DFT results

crystal	symmetry	observed	method	calculated band-gap energy [eV]
Ba2HgAs2	Ibam	-	hybrid DFT (HSE06)	0.82
Na2SrSbH	P4/mmm	-	hybrid DFT (HSE06)	0.84
K2HgMnCl6	I4/m	-	r²SCAN+U	1.63
NaLi2GaP2	P-4m2	-	an optimally tuned hybrid with spin-orbit coupling	1.78
Sc2Sb	P4/nmm	-	DFT (r2SCAN)	0.00
NaCd2InTe4	I-4	-	r²SCAN+rVV10	1.20
CsCuWSe4	I-4	-	an optimally tuned hybrid with spin-orbit coupling	2.35
Fe2SeS3	Pc	-	hybrid DFT (HSE06)	2.00
Ca2HfTiO6	P2_1/c	-	hybrid DFT (HSE06)	4.64
iron(III) vanadate (FeVO4)	F-43m	FeVO4 (P-1): optical gap = 2.1 eV	hybrid DFT (HSE06)	3.86
FePdPt	P4/mmm	-	DFT (r2SCAN)	0.00
NaLi2AlH6	R-3	-	DFT (r2SCAN)	3.97